HSE06 run on Zn4TaNbN6 (space group C2) finished: me* = 0.69 m_e
PBEsol run on MgCdZnTeSe2 (space group Pm, No. 6) finished: me* = 0.10 m_e
PBEsol run on PbGe3Si2N8 (space group R3m, No. 160) finished: me* = 0.21 m_e
r2SCAN+SOC run on YTlSnI6 (space group P312, No. 149) (remark: doubtful) finished: me* = 0.75 m_e
r2SCAN run on Zr2Ni2AlSb (space group I-42d, No. 122) (remark: doubtful) finished: me* = 0.65 m_e
HSE06+D3(BJ) run on GeGaAsSe (space group P3m1, No. 156) (remark: doubtful) finished: me* = 0.24 m_e
r2SCAN run on CsK2I3 (space group P-3m1, No. 164) finished: me* = 0.35 m_e
N12 run on Sr2ScTaO6 (space group R-3, No. 148) finished: me* = 0.77 m_e
r2SCAN run on BaAgAuSiSe4 (space group C2, No. 5) finished: me* = 0.25 m_e
TASK run on Ga3B4As7 (space group R3m, No. 160) finished: me* = 0.22 m_e
r2SCAN run on Sc2YGaN4 (space group R3m, No. 160) finished: me* = 0.35 m_e
vdW-DF-C09 run on Mg2CdZnSe2S2 (space group Cm) finished: me* = 0.17 m_e
r2SCAN run on HfGeO4 (hafnium germanate) (space group Pmn2_1, No. 31) finished: me* = 0.39 m_e
WC run on MgHgSi2As4 (space group I-4, No. 82) finished: me* = 0.06 m_e
r2SCAN run on Ba2ScFeO6 (space group Fm-3m) (remark: not the ground state) finished: me* = 0.95 m_e
BEEF-vdW run on Mg2ScNbO6 (space group Fm-3m, No. 225) finished: me* = 0.28 m_e
PBEsol run on Ag2B2Te3Se (space group C2) finished: me* = 0.22 m_e
HSE06+D3(BJ) run on Cu2TeI3Br3 (space group P1) (remark: doubtful: this method may have relaxed the cell to another structure than the given one) finished: me* = 1.72 m_e
HSE06 run on B4P2AsSb (space group P3m1, No. 156) finished: me* = 0.33 m_e
PBEsol run on Cs2KNaOAt2 (space group Immm, No. 71) finished: me* = 0.28 m_e
mBJ run on RbInO2 (space group R3m) finished: me* = 0.40 m_e
vdW-DF-cx run on Ba4Zr3PbO12 (space group Im-3m) finished: me* = 0.36 m_e
HLE17 run on Y2InTaO7 (space group Ama2, No. 40) (remark: doubtful) finished: me* = 1.52 m_e
r2SCAN run on ordered Cs2S0.5Se0.5 (space group R-3m, No. 166) finished: me* = 0.35 m_e